DFT results

According to binary-encounter-Bethe (BEB) theory on Hartree-Fock orbitals with an ωB97M-V threshold, gaseous EtCOMe (name: 2-butanone) (remark: not checked against measurements) has a σ_ion (total, electron impact, 10 eV) of 0.0458 Å², a σ_ion (total, electron impact, 12 eV) of 0.255 Å², a σ_ion (total, electron impact, 15 eV) of 0.834 Å², a σ_ion (total, electron impact, 20 eV) of 2.99 Å², a σ_ion (total, electron impact, 30 eV) of 6.70 Å² and a σ_ion (total, electron impact, 50 eV) of 10.1 Å².
At the DFT-r2SCAN level, the Si_Hf-Va_O complex in ordered Hf0.5Zr0.5O2 [Pc, No. 7] (ordered alloy, ground-state structure in each charge state) (remark: not checked against measurements) shows a V_rel (q = +2, EF = VBM) of -3.0 Å³, a charge-state +2 relaxation volume, Fermi level pinned to the conduction band edge of 1.2 Å³, a rate of change of the formation energy with equibiaxial tensile strain in (001), charge +2, Fermi level at the top of the valence band of 47 meV/% and a strain coefficient of the formation energy for uniaxial stress along [100], tension positive, charge state q = +2, EF = VBM of -35 meV/%.
At the r2SCAN ΔSCF on r2SCAN+rVV10 geometries level, an Al atom (bonded to 3 H and N, and to 2 Ni and Si of the surface) of intact adsorbed AlH3(NMe3) on bare NiSi(010), in the setting Pnma, whose b is the shortest axis (coverage 0.89 per nm²) (remark: not checked against measurements; the thin slab distorts; the surface is metastable, as it has a lower form; at best metastable, as a reacted form is lower) shows a core-level Al 2p3/2 binding-energy shift (relative to Al bonded to 3 H and N in gaseous AlH3(NMe3), after adding the adsorbate-free surface's work function) of 0.12 eV, an initial-state part of the Al 2p3/2 shift (relative to Al bonded to 3 H and N in gaseous AlH3(NMe3), after adding the adsorbate-free surface's work function) of 3.14 eV and a final-state (screening) part of the Al 2p3/2 shift (relative to Al bonded to 3 H and N in gaseous AlH3(NMe3), after adding the adsorbate-free surface's work function) of -3.02 eV.
At the r2SCAN+rVV10 level, the reaction Ge-H* + SiMe3(NMe2) → Ge-NMe2* + SiHMe3 (SiMe3(NMe2) = (dimethylamino)trimethylsilane) on Ge(100)-(2×1), with one H on each dimer atom (1.28 nm² cell) (remark: not checked against measurements) shows an energy change of reaction from isolated reactants to adsorbed products of 0.16 eV, an overall reaction energy, separated reactants to separated products of 0.35 eV and a desorption energy E_des of the gas-phase product of 0.20 eV.
According to RPBE, S_Si at the Σ3 (112)[1-10] STGB in fluorite-structured CoSi2 (one solute per 1.04 nm² of boundary area) (remark: not checked against measurements; the fracture surfaces are metastable) has a Rice-Wang ΔW_sep per solute, most favorable free-surface site on either side of the fracture (< 0 embrittling) of -1.80 eV.
According to rev-vdW-DF2//r2SCAN+rVV10, the reaction Hf(NEtMe)4 → C12H31HfN4* + H* (by C-H scission; Hf(NEtMe)4 = tetrakis(ethylmethylamido)hafnium) at a full inhibitor layer of bis(dimethylamino)dimethylsilane (bound by SiMe2(NMe2)2 → SiC6H17N2* + ½ H2; 1.9 per nm²) on clean ruthenium (0001) surface (1.57 nm² periodic slab model) (remark: not checked against measurements; the inhibitors move aside, over an unknown barrier) has an apparent barrier (transition state vs. separated reactants) of 0.69 eV, an Ea from the adsorbed state of 1.37 eV, a TS energy on the inhibited surface relative to that on the uninhibited surface, each at its best site of 3.39 eV and an energy change of reaction from isolated reactants to adsorbed products of -0.04 eV.
At the rev-vdW-DF2 level, the loss of one H atom from adsorbed NH2 to the Mo(321) surface, leaving NH* and H* shows a length of the breaking N-H bond in the transition state of 1.34 Å, a ν_imag of the transition state (magnitude, slab frozen) of 1171 cm-1, a net atomic Bader charges summed over the adsorbate in the transition state of -0.83 e and a ΔZPE‡ (forward) of -0.18 eV.
At the transition-state theory on optB88-vdW//r2SCAN+rVV10 level, the reaction C5H13O2Si* + H* → C3H8 + C2H6O2Si* at a full inhibitor layer of trimethoxy(propyl)silane (bound by Si(nPr)(OMe)3 + H* → SiC5H13O2* + CH4O; 2.5 per nm²) on a-HfO2 with a surface OH coverage of 6.7 per nm² (1.19 nm² periodic slab model) (remark: r2SCAN+rVV10 missed its lab check on layers' densities and losses; one patch of a glass that a learned potential made; the loss may only thin the layer; with estimated vibrations) shows a log₁₀ of the net reaction rate per surface site (s⁻¹) at 150 °C, side reactions ignored of -10.6, a log₁₀ of the net reaction rate per surface site (s⁻¹) at 250 °C, side reactions ignored of -5.9, a log₁₀ of the net reaction rate per surface site (s⁻¹) at 350 °C, side reactions ignored of -2.6 and a log₁₀ of the net reaction rate per surface site (s⁻¹) at 450 °C, side reactions ignored of -0.3.
At the LAK on r2SCAN geometries level, an O atom (bonded to 1 In, 1 Ga and 2 Zn; 3.75 Å from the defect) at an O vacancy (charge +2; the missing O was bonded to 2 In and 1 Ga; nearest metals In at 2.2 Å, Ga at 2.5 Å, In at 2.5 Å, Zn at 3.4 Å and In at 3.9 Å) in amorphous mixed oxide of indium, gallium and zinc in the atomic proportions 1:1:2 (remark: such values missed their lab check; a learned potential made the glass; includes a lasting rearrangement of the glass) shows a ¹⁷O quadrupole coupling C_Q (eQV_zz/h) of -1.93 MHz.
According to DFT-HSE06, tetragonal (P42/nmc) HfO2 doped with 3.12 at.% Ce (cation basis) (zero external stress, random alloy modelled by one Hf31CeO64 SQS) (remark: not checked against measurements) has a calculated band gap (counting any defect levels) of 4.4 eV.
At the r2SCAN on PBEsol geometries level, antisite disorder in Pd2Si [P-62m] (long-range order parameter 0.76, where 1 is ordered and 0 random) (remark: the lattice partly rebuilt itself on relaxing; a cell changed shape, which a film might not allow; not fully relaxed) shows an approximate relative contribution of silicon to the PDOS at EF of 14 % and an approximate relative contribution of palladium to the PDOS at EF of 86 %.
At the r2SCAN+SOC + Boltzmann transport with a constant mean free path level, L12 LaPd3 [Pm-3m, No. 221] (crystal structure from r2SCAN) (remark: the same calculation in r2SCAN missed its lab check) shows an apparent carrier concentration from the magnitude of the mean Hall coefficient at 295 K of 5.28 ×10²² cm⁻³ and a ratio of Hall mobility to mean free path (in nm) at 295 K of 0.624 cm2/V·s.
According to LAK on r2SCAN geometries, an O atom (bonded to 1 In and 2 Ga at 1.83 to 2.12 Å) in amorphous InGaZnO4 with a low mass density of 5.24 g cm⁻³ (pristine structure from quench run 5) (remark: such values missed their lab check; a learned potential made the glass) has a ¹⁷O quadrupole coupling C_Q (eQV_zz/h) of 4.89 MHz.
According to DFT-r2SCAN, an O atom (bonded to 2 Ga and 2 Zn; 2.75 Å from the defect) at interstitial H (charge -1; as H on metal; nearest metals Zn at 1.6 Å, Ga at 2.6 Å, Zn at 2.6 Å, Zn at 3.0 Å and Ga at 3.1 Å) in a-GaZnO (Ga:Zn = 1:1) (remark: such values missed their lab check; a learned potential made the glass; usually not the lowest form at this charge) has a ¹⁷O quadrupole coupling C_Q (eQV_zz/h) of -3.63 MHz and an EFG asymmetry parameter η of 0.30.
According to DFT-r2SCAN, an O atom (bonded to 2 In and 2 Zn; 3.75 Å from the defect) at an O vacancy (charge +2; the missing O was bonded to 2 In and 2 Zn; nearest metals Zn at 1.9 Å, In at 2.2 Å, In at 2.3 Å, Zn at 2.6 Å and Ga at 3.2 Å) in amorphous mixed oxide of indium, gallium and zinc in the atomic proportions 5:1:6 (remark: not checked against measurements; a learned potential made the glass; without the cell's charged background, about 0.2 eV higher per unit of positive charge; with the core hole its sign may differ) has an initial-state O 1s core-level binding energy shift relative to the O average in the defect-free film of -0.24 eV and an initial-state O 1s core-level shift (CLS) from the same atom's binding energy in the pristine structure of -0.28 eV.
According to scalar-relativistic r2SCAN, an isolated neutral Ge–Tl atom pair (lowest electronic state found, unrestricted calculation) has a total spin squared ⟨S²⟩ at an interatomic distance of 2.4 Å of 3.76.
At the LAK + Boltzmann transport with a constant mean free path level, Rb4Au7Sn2 [R-3m, No. 166] (crystal structure from r2SCAN) (remark: the same calculation in r2SCAN missed its lab check) shows a weak-field ordinary Hall coefficient at 295 K with the magnetic field along the a axis of -5.55 ×10⁻¹⁰ m³/C, a low-field ordinary Hall coeff. (295 K, B ∥ c, n-type negative) of -29.7 ×10⁻¹⁰ m³/C and a direction-averaged initial slope dρ_H/dB of the ordinary Hall resistivity at 295 K (negative if electron-like) of -13.6 ×10⁻¹⁰ m³/C.
According to HISS + one-dimensional multiphonon theory with HSE06 coupling, a vacancy of Hf in HfSiO4 [I41/amd] (net spin 1 μB at charge -1 and 0 μB at charge -2) (remark: one charge is never the lowest (negative U); from an extrapolated curve; near or past the s-wave limit, so it only shows fast capture; such values missed their lab check badly, and real capture can be far faster) has a σp (direct multiphonon, 300 K, q = -2) of 1.5e-13 cm².
According to r2SCAN+rVV10, an O atom (bonded to N, and to Ti of the surface) of intact adsorbed N2O on clean (001) face of TiSi2 in the C54 structure (adsorption density 0.64 nm⁻²) (remark: the thin slab distorts; the surface is metastable, as it has a lower form; at best metastable, as a reacted form is lower) has a bonded O–N distance of 1.38 Å, an oxygen–titanium bond distance to the surface of 1.92 Å and a height z (z = 0 at the top heavy atom of the adsorbate-free surface) of 1.8 Å.
At the r2SCAN+rVV10 level, wurtzite Al0.83Sc0.17N with 2.08% In on the cation sublattice (zero external stress, random alloy modelled by one Al39Sc8InN48 SQS) shows an effective coordination number of Al of 4.0, an average first-shell bond length of Al of 1.900 Å, an effective coordination number of In of 4.0, an average first-shell bond length of In of 2.100 Å, an effective coordination number of Sc of 4.0 and an average first-shell bond length of Sc of 2.064 Å.
At the DFT-r2SCAN level, Nb on In's site in zinc-blende InP [F-43m] (neutral, 2 unpaired electrons) shows a direction-independent on-site spring constant k of niobium of 13.4 eV/Å².
According to DFT-r2SCAN, the 180-degree domain wall lying in (010) in ferroelectric Pca21 ZrO2 (tetragonal mode not reversed, polar layers shifted ½ cell, strain ⊥ P: -3% along a, 0% along b) (remark: not checked against measurements) has a domain wall energy of 247.5 mJ/m², a rigid-wall hopping barrier for one step, O staying in its cation tetrahedron of 21.1 mJ/m² and a polarization step across the wall, oxygen staying in its cation tetrahedron of 112.8 μC/cm².
According to r2SCAN+rVV10//rev-vdW-DF2, the loss of one H atom from adsorbed CHCOH to the Ir(211) surface, leaving CCOH* and H* (remark: not checked against measurements) has a reaction energy with each species adsorbed separately of -0.22 eV.
According to DFT (LDA), polar orthorhombic (Pca21) ZrO2 with Y on 6.25% of the cation sites and Ta on 6.25% of the cation sites ((001) layer under equibiaxial strain of 0%, one Zr28Y2Ta2O64 special quasi-random cell, domain-wall-free switching with interchange of spacer and polar sublayers) (remark: not checked against measurements) has a polarisation switching barrier of 34.0 meV per formula unit, an energy difference between the reversed and initial states at fixed dopant positions of -1.7 meV per formula unit and a spontaneous polarization Ps (half the switched charge along c) of 55.9 μC/cm².
According to ωB97M(2)//PBE0-D3(BJ), the gas-phase reaction SnH2Et2 → SnH2Et + Et has a DH_298 (bond dissociation enthalpy) of 276.4 kJ mol⁻¹.
According to r2SCAN+rVV10//rev-vdW-DF2, the reaction Si2H6* + F* → SiH3SiH2* + HF* on Si-terminated hexagonal MoSi2(10-11) (remark: not checked against measurements; a bond is so stretched that an adsorbate may be little more than its pieces) has a reaction energy with each species adsorbed separately of 0.21 eV.
At the transition-state theory on r2SCAN-D4//PBE0-D3(BJ) level, the gas-phase reaction Te(NEt2)2 → Te(NHEt)(NEt2) + C2H4 (remark: not checked against measurements) shows a log10 k_uni (s⁻¹) in the high-pressure limit at 200 °C of -13.0, a log10 k_uni (s⁻¹) in the high-pressure limit at 300 °C of -8.4 and a log10 k_uni (s⁻¹) in the high-pressure limit at 400 °C of -5.2.
At the DFT-HSE06 level, B_N in β-Si3N4 [P6_3/m, No. 176] (substitutional on Wyckoff letter c (multiplicity 2), silicon coordination number 3, mean neighbour distance 1.73 Å) shows a minimum B–Si interatomic distance in charge state -2 of 1.79 Å and a B displacement from the ideal lattice site, charge state -2 of 0.02 Å.
At the PBE0-D3(BJ)//ωB97X-D3(BJ) level, the gas-phase dissociative electron attachment e⁻ + V(vinyl)Cl3 → V(vinyl)Cl2 + Cl⁻ (remark: not checked against measurements) shows a thermochemical threshold Eth(0 K) of -0.31 eV.
At the DFT-HSE06 level, B_Si in 3C-SiC [F-43m, No. 216] (3C polytype, charge 0, spin 1/2, about C3v symmetry, nucleus: Si with 4 C at 1.86 to 1.90 Å, 1.86 Å from the atom with the most spin, mean of 3 alike) shows a Voronoi atomic spin population ρ of 0.006 electrons, a s-orbital spin population in the atom's PAW sphere of -0.003 electrons, an integrated p spin density inside the atomic PAW sphere of -0.007 electrons and an integrated d spin density inside the atomic PAW sphere of 0.010 electrons.
According to PBE0-D3(BJ), the gas-phase reaction GaCl2(OMe) → GaCl2 + OMe (remark: not checked against measurements) has a DH_298 (bond dissociation enthalpy) of 332.4 kJ mol⁻¹ and a ΔS of reaction at T = 298 K and p = 1 bar of 163 J/(mol K).
According to HISS, interstitial H near the interface of SiO2 on Si0.75Ge0.25(110) strained to Si (5.2 Å into the amorphous SiO2 from interface 2, bonded to 1 O at charge +1, bonded to 1 Si at charge -1, Fermi level at the VBM of Si0.75Ge0.25, against H2 molecules) (remark: one site in one model; not checked against measurements) has a formation energy (q = 0) of 2.36 eV.